Computed values

Task: estimate the PET-OMAD-S (machine-learned potential) result for Ta2Si [I4/mcm].
Answer: shear modulus (Hill average) 91.18 GPa, Young's modulus (Hill average) 236.2 GPa, elastic constant C11 293.6 GPa, elastic constant C12 155.2 GPa, elastic constant C13 142.5 GPa and elastic constant C33 263.9 GPa

Q: What does MACE-MPA-0+D3(BJ) (machine-learned potential) give for Cd3O2S2Zn [C2, monoclinic]?
A: The shear modulus (Hill average) is 18.72 GPa, the Young's modulus (Hill average) is 52.15 GPa, the highest zone-centre vibration of the computed cell is 451.2 cm⁻¹, the energy of mixing from Cd2OS and Zn2OS in the I-42d structure is -3.737 meV/atom, the Poisson's ratio (Hill average) is 0.393 and the longitudinal speed of sound in a polycrystal is 4.402 km/s.